DFT-r2SCAN run on LaGaO3 [Imma] finished: magnetic moment = 0.0 Bohr magnetons per atom
DFT-r2SCAN run on SrAlSbTe4 [#186] finished: magnetic moment = 0.0 Bohr magnetons per atom
DFT-r2SCAN run on LaInO3 [#161] finished: magnetic moment = 0.0 Bohr magnetons per atom
DFT-r2SCAN run on MgS2O7 [#4] finished: magnetic moment = 0.0 Bohr magnetons per atom
DFT-r2SCAN run on GdCo2NiB2 [#65] finished: magnetic moment = 1.2 Bohr magnetons per atom
DFT-r2SCAN run on FeSi [#191] finished: magnetic moment = 0.0 Bohr magnetons per atom; vs lab value: FeSi (phase not stated): saturation moment per atom = 0.1 μB (5 K, disordered alloy, per Fe atom, magnetisation measurements)
r²SCAN+rVV10 run on CoFeS4 [#14] finished: magnetic moment = 0.2 Bohr magnetons per atom
DFT-r2SCAN run on NaY(CO3)2 [#115] finished: magnetic moment = 0.0 Bohr magnetons per atom